First-principles data

compound & space group & theory & result \\
\hline
Ra(IO3)2 & C2/c & r²SCAN & mean atoms-in-molecules (AIM) basin volume for Ra 28.0 Å^3; mean atoms-in-molecules (AIM) basin volume for I 18.7 Å^3; mean atoms-in-molecules (AIM) basin volume for O 16.8 Å^3 \\
CsHg2InBr4 & P1 & r²SCAN+rVV10 & DOS effective mass md* of the conduction band 2.4 m_e; NC (300 K) 9.4e+19 per cm³; energy difference between the first and second conduction bands 0.93 eV; effective mass of a hole (m*h) 1.9 m_e; DOS effective mass m*_DOS (holes) 2.4 m_e; effective density of states at the valence band edge at 300 K 9.1e+19 per cm³ \\
KCoScBr6 & C2 & HSE06 & calculated direct band gap 3.95 eV \\
YScNb2Ge2 & P4mm & r²SCAN & CIELAB lightness L* 76; CIELAB a* 0.00; CIELAB b* (+ yellow, − blue) -2; C* 2 \\
Nb2RhPt6 & C2/m & r²SCAN & occupation n_4d per Nb atom 4.1; Nb 4d-band center vs. EF (occupied states) -3.57 eV; occupation n_4d per Rh atom 8.3; Rh 4d-band center vs. EF (occupied states) -3.05 eV; occupation n_5d per Pt atom 8.9; Pt 5d-band center vs. EF (occupied states) -3.78 eV \\
CdCrPuO6 & P-31c & r²SCAN & m(Cr) 2.11 μ_B; m(Pu) 1.68 μ_B; m(O) -0.09 μ_B \\
Ca2LaZn & I4/mmm & r²SCAN & real permittivity ε′ at 633 nm -9.4; imaginary part of the relative permittivity at 633 nm 12 \\
Rh2InSi & Pmmn & r²SCAN & rhodium 4d density of states at the Fermi energy per eV per rhodium atom 0.28; indium 5s density of states at the Fermi energy per eV per indium atom 0.044; indium 5p density of states at the Fermi energy per eV per indium atom 0.29; silicon 3p density of states at the Fermi energy per eV per silicon atom 0.14 \\